Calculated properties

Crystal & Symmetry & System & Theory & Remark & Result \\
\hline
Ga4In2SeTe5 & Cm, no. 8 & - & PET-OMAD-S+D3(BJ) (machine-learned potential) & - & formation energy from the elements -0.28 eV per atom \\
YTlSeTe & P-6m2 & (11-20) surface, 10.5 Å film & GGA-PBEsol & - & theoretical minimum direct energy gap 1.182 eV \\
Al3OsU2 & P63/mmc, no. 194 & - & r²SCAN & doubtful & formation energy from the elements -0.43 eV per atom \\
Ti4AuSbN2 & P-6m2 & neutral Sb vacancy, 32-atom cell, from the pure elements & r²SCAN & doubtful: the cell, or its vacuum, may be too small for this result & defect formation enthalpy ΔHf 0.30 eV \\
MoO3-II & P21/m, no. 11 & phosphorus dopant on a molybdenum site (P(Mo)), 6.25% P substitution & HSE12 & - & theoretical energy separation between the highest filled and lowest empty states 2.927 eV; cell spin magnetic moment 1 μ_B; highest spin magnetic moment among all atomic sites 0.668 μ_B \\
F8NiY2 & C2/m, no. 12 & - & r2SCAN+rVV10 & - & cell volume per atom 12.8 Å³/atom \\
IrRh2 & - & thin (001)-oriented layer, about 11 Å thick, with nickel in place of the outermost iridium & GGA-PBEsol & - & WF 5.09 eV \\
Au3Ba2GeSn4 & P-4m2, no. 115 & neutral gold vacancy defect (Vac(Au)) (5-fold site), cell size N_atoms = 30 & TM & - & N(E) within ~0.4 eV of EF 0.415 states/eV per atom \\
Rh3Sn4 & R-3m & - & r²SCAN & - & unit-cell edge length a 4.108 Å; c 28.84 Å; crystal density 9.258 g/cm3; mean nearest-neighbour distance 2.657 Å; closest atom–atom distance 2.615 Å \\
Al3NbPt12 & P4/mmm, no. 123 & neutral platinum vacancy defect (Vac(Pt)) (site 1 of 5), cell size N_atoms = 32 & r²SCAN & - & N(E) within ~0.4 eV of EF 0.417 states/eV per atom \\
MgS2 & Pa-3, no. 205 & (110) surface plane, 8.6 Å thin film & r²SCAN & - & γ_surf 0.84 J m⁻² \\
NbSbTa2 & P42/mmc, no. 131 & neutral niobium antisite on the tantalum site (Nb(Ta)), cell size N_atoms = 32 & r²SCAN & - & average outward relaxation of the first-neighbor shell around the defect 0.002 Å; maximum host-atom displacement 0.008 Å \\
Au2I4RbTl & I222, no. 23 & (001) surface plane, 13.0 Å thin film & HSE & - & theoretical minimum direct energy gap 3.883 eV \\
Nb9TeSe5 & Fmm2 & - & PET-MAD-S 1.6 (machine-learned potential) & doubtful: it includes the strain energy of another functional's geometry & formation energy from the elements -0.68 eV per atom \\
In2GaAl4P7 & Cm & neutral In vacancy (site 1 of 2), 28-atom cell, from the pure elements & DFT-LDA & doubtful: it includes the strain energy of another functional's geometry & defect formation enthalpy ΔHf 4.46 eV \\
tetragonal BCr2 & - & (101) surface plane, 11.4 Å thin film & MACE-MPA-0 (machine-learned potential) & - & γ_surf 3.19 J m⁻² \\